DFT results

hexagonal La₂O₃ (P3̄m1, trigonal), Y-on-La substitution, charge -1, spin 1/2, about Cs symmetry, nucleus: La with 7 O at 2.37 to 2.86 Å, with the most spin | HSE06 (remark: hardly checked against measurements for such a metal; the defect's images may have set the spin's place; the orbital term is left out, and may be large; the isotropic part lacks core polarization) | lanthanum-139 principal hyperfine constant closest to zero: 0.72 MHz | principal ¹³⁹La hyperfine coupling of second-largest magnitude: -12.9 MHz | eigenvalue of the ¹³⁹La hyperfine interaction tensor with the largest absolute value: -15.2 MHz